DFT results

Calculations on a chromium atom occupying a manganese lattice site in MnPdO4 (P-1) (1/6 substitution) with PBEsol+DMFT yield a largest lasting moment of a d shell in the paramagnet of 2.904 μB and a largest instantaneous moment of a d shell of 3.112 μB.
Calculations on the (100) surface of Ir4Pt5 (I4/mmm) (12.4 Å film) with HSE06 (remark: doubtful: it includes the strain energy of another functional's geometry) yield a surface energy of 2.3 J/m2.